Q: What does HSE06 ΔSCF on r²SCAN+rVV10 geometries give for a surface O atom (bonded to Hf, and to Ta of the adsorbate; accepting an H bond from O; 0.3 Å below the adsorbate-free surface's top heavy atom) beside the adsorbed product of the step O-H* + Ta(NMe2)5 → O-Ta(NMe2)4* + HNMe2 on hydroxylated monoclinic HfO2(-111), with 2.3 terminal OH, 2.3 bridging OH and 2.3 H2O per nm² (coverage 0.76 per nm²) (remark: its lab check passed, but had no case like this; the product may have lower forms)?
A: The core-level O 1s binding energy (from the vacuum level of the adsorbate-free surface, calibrated to one measured line) is 534.77 eV and the core-level O 1s binding-energy shift (relative to the substrate's own line) is 0.05 eV.